Computed values

At the SG4 level, Ti8V (I4/mmm, No. 139) shows a density of states within about 0.2 eV of the Fermi level of 2.056 states/eV per atom. According to HISS, CaInSn (P6_3/mmc, No. 194) (at a pressure of 1.5 GPa) has a density of states within about 0.2 eV of the Fermi level of 0.243 states/eV per atom. At the PBEsol level, Al5Co4Mo (P4/mmm, No. 123) ((100)-plane biaxial strain: -2%) (remark: doubtful: the average over energy may be far from the value at the Fermi level itself, and can even change the other way) shows a density of states within about 0.2 eV of the Fermi level of 0.610 states/eV per atom. According to TPSS, Cu3Hf2Ni3 (R32, No. 155) has a density of states within about 0.2 eV of the Fermi level of 0.441 states/eV per atom. At the r2SCAN level, HfZnZr4 (P4/mmm, No. 123) shows a density of states within about 0.2 eV of the Fermi level of 1.236 states/eV per atom. According to r2SCAN+D3(BJ), WO2 (C2/c) has a density of states within about 0.2 eV of the Fermi level of 0.307 states/eV per atom. According to WC, B2In3P5 (P4/mmm, No. 123) has a density of states within about 0.2 eV of the Fermi level of 0.354 states/eV per atom. According to mBEEF, NbIrCo2 (Amm2) (+1% uniaxial strain along [010]) has a density of states within about 0.2 eV of the Fermi level of 0.730 states/eV per atom. According to PBEsol+SOC, Ru2Al3 (I4/mmm) has a density of states within about 0.2 eV of the Fermi level of 0.271 states/eV per atom. According to r2SCAN, AlW8 (I4/mmm) has a density of states within about 0.2 eV of the Fermi level of 0.518 states/eV per atom. According to HSE06, CaCoP2Rh4 (Immm, No. 71) (at the lattice parameters of SrCoRh4P2) has a density of states within about 0.2 eV of the Fermi level of 0.396 states/eV per atom. According to r2SCAN, CoPd2Ni6 (C2/m) has a density of states within about 0.2 eV of the Fermi level of 1.007 states/eV per atom, a spin polarisation near the Fermi level of -75.52 % and a largest spin moment on one atom of 2.091 μB. At the r2SCAN level, NbSe (P-6m2) (on the lattice of NbS) shows a density of states within about 0.2 eV of the Fermi level of 0.523 states/eV per atom and a mean Fermi velocity of 5.993 10⁵ m/s. At the PBEsol level, AsGa3Te3 (R3m, No. 160) (at a pressure of 3 GPa) shows a density of states within about 0.2 eV of the Fermi level of 0.363 states/eV per atom. In experiments on Fe2Zr (Fd-3m), the ordered moment is 1.56 μB (MgCu2 type, for Fe). According to r2SCAN, C15 Fe2Zr (Fd-3m, No. 227) has a density of states within about 0.2 eV of the Fermi level of 0.580 states/eV per atom, a spin polarisation near the Fermi level of 5.80 % and a largest spin moment on one atom of 2.432 μB. According to LDA, Cu6Sn (R-3m, No. 166) has a density of states within about 0.2 eV of the Fermi level of 0.287 states/eV per atom. According to MS2, Ru (Im-3m, No. 229) has a density of states within about 0.2 eV of the Fermi level of 1.806 states/eV per atom, a mean Fermi velocity of 3.928 10⁵ m/s and an energy relative to the fcc structure of 544.4 meV/atom. According to LDA, TiZr2C2 (Immm) (+3% biaxial strain in the (001) plane) has a density of states within about 0.2 eV of the Fermi level of 0.538 states/eV per atom. At the r2SCAN level, Co2Nb3NiSi3 (P3m1, No. 156) (+1% uniaxial strain parallel to [0001]) shows a density of states within about 0.2 eV of the Fermi level of 0.339 states/eV per atom, an energy relative to the unstrained cell of 0.736 meV/atom and a uniaxial stress, positive in tension of 1.859 GPa. According to BLYP, MnO6Pb2W (Fm-3m, No. 225) has a density of states within about 0.2 eV of the Fermi level of 0.185 states/eV per atom, a spin polarisation near the Fermi level of 40.00 % and a largest spin moment on one atom of 4.302 μB. At the PBEsol level, CoSmY (Immm, No. 71) ((100)-plane biaxial strain: -1%) (remark: doubtful) shows a density of states within about 0.2 eV of the Fermi level of 3.623 states/eV per atom, a spin polarisation near the Fermi level of 78.08 %, a largest spin moment on one atom of 5.536 μB, an energy relative to the unstrained cell of 1.026 meV/atom and a mean in-plane stress, positive in tension of -0.631 GPa. At the LDA level, Ge4Ni2Pt (R-3m, No. 166) ((0001) in-plane biaxial strain of +2.4%, no out-of-plane cell relaxation) shows a density of states within about 0.2 eV of the Fermi level of 0.348 states/eV per atom, an energy relative to the unstrained cell of 17.17 meV/atom and a mean in-plane stress, positive in tension of 7.281 GPa. At the LDA+SOC level, CaLa2Zn6 (P6/mmm, No. 191) shows a density of states within about 0.2 eV of the Fermi level of 0.730 states/eV per atom. At the vdW-DF-cx level, antiperovskite La3InN (Pm-3m) shows a density of states within about 0.2 eV of the Fermi level of 0.526 states/eV per atom.